DFT results

Ta2GaAu2Se4 [P3m1, No. 156] | r2SCAN+rVV10 | average Bader charge of Au -0.34 e | average Bader charge of Ga 0.83 e | average Bader charge of Ta 1.57 e | average Bader charge of Se -0.82 e
MoCa3N3 [P63/m, No. 176] | r²SCAN | Mo quadrupolar coupling magnitude 15.0 MHz | highest zero-field quadrupole resonance frequency of the Mo nuclei 4.49 MHz | zz component of the N electric-field-gradient tensor in its principal axis system 3.91 ×10²¹ V/m² | EFG asymmetry parameter η at the N site 0.60 | N quadrupolar coupling magnitude 1.93 MHz | highest zero-field quadrupole resonance frequency of the N nuclei 1.74 MHz
Pd2AgSe4 [Fd-3m, No. 227] | r²SCAN | unscreened intraband plasma energy 2.63 eV | ħω of the lowest plasmon 17.74 eV | solar absorptance αs (opaque) 49 % | light transmittance τv of a 10 nm layer 29 % | absorptive part ε2 of the interband dielectric function averaged from 800 to 2500 nm 19
MnIn3O6 [R-3] | r2SCAN+U | electron effective mass mn* (density of states) 0.24 m_e | conduction band effective density of states Nc at 300 K 3e+18 cm⁻³ | ΔE to next CB (same spin) 0.12 eV | ΔE from CBM to opposite-spin CBM 0.08 eV | hole eff. mass 5.9 m_e | hole density-of-states effective mass 5.4 m_e
Au4Pd3Ta [C2/m, No. 12] | r²SCAN | plasma frequency 3.77 eV | root-mean-square Fermi velocity 4.38 ×10⁵ m/s | figure of merit ρ0λ 16.4 ×10⁻¹⁶ Ω m² | minimum plasma energy ħω_p 3.13 eV | maximum plasma frequency 4.18 eV | product of bulk resistivity and mean free path (ρ0λ) along the optimal axis 13.5 ×10⁻¹⁶ Ω m²
L21 SnNi2Sc | r²SCAN | electronic density of states N(EF) with SO coupling 0.57 per eV per atom
Co3Cd2O8 [P-1, No. 2] | r2SCAN+U | energy above the ground-state hull 36 meV/atom | D_calc 6.25 g cm⁻³
TiCr2La2BaO9 [Cmmm, No. 65] | HSE06 | calculated smallest direct band-gap energy Eg,dir 3.48 eV